1. AlN(0001), with NH2 on three in four of the top Al atoms and NH3 on the rest, reaction N-H* + MoOCl4 → N-MoCl4(OH)*, 1.00 nm² cell: r2SCAN+rVV10 (remark: this method missed its lab check on barriers; an electron probably moves on adsorption; other bonds change too; the adsorbed molecule is an ion; the polar slab has an unscreened field) activation barrier (from the adsorbed state) 1.16 eV
2. InGaZnO4 (space group P2/m, No. 10), Si_Ga-Si_Ga, Ga and Zn ordered in rows, charge +2, Ci but nearly C2h symmetry, local vibrational mode: the 2nd highest of 8: r2SCAN share of the mode's kinetic energy (on an O 1.62 Å from the defect's Si, the higher in share of 2 such) 0.27, share of the mode's kinetic energy (on an O 1.62 Å from the defect's Si, the lower in share of 2 such) 0.26, share of the mode's kinetic energy (on the other of the defect's two Si) 0.21, share of the mode's kinetic energy (on one of the defect's two Si) 0.21
3. a-InGaZnO (In:Ga:Zn = 1:3:2), O atom (neighbours Ga at 1.82 Å (which has 3 O), Ga at 1.87 Å (4 O), Ga at 1.98 Å (4 O); 2.84 Å from the defect) at an O vacancy holding one H (charge +1; as H on metal; the missing O was bonded to 2 Ga and 1 Zn; nearest metals Ga at 2.0 Å, Ga at 2.0 Å, Zn at 2.9 Å, Ga at 3.2 Å and Ga at 3.3 Å): r2SCAN (remark: such values missed their lab check; a learned potential made the glass) quadrupole coupling C_Q of ¹⁷O 5.15 MHz, field-gradient asymmetry η 0.38
4. amorphous oxide of In and Zn in the atomic ratio 2:1, O atom (of a hydroxyl; neighbours Zn at 2.04 Å (which has 4 O), In at 2.21 Å (6 O), In at 2.27 Å (5 O); H at 0.981 Å; 0.98 Å from the defect) at interstitial H (charge +1; as a hydroxyl; nearest metals Zn at 2.4 Å, Zn at 2.5 Å, In at 2.6 Å, In at 2.7 Å and In at 2.9 Å): HSE06 on r2SCAN geometries (remark: such values missed their lab check; a learned potential made the glass) quadrupole coupling C_Q of ¹⁷O -5.33 MHz, field-gradient asymmetry η 0.09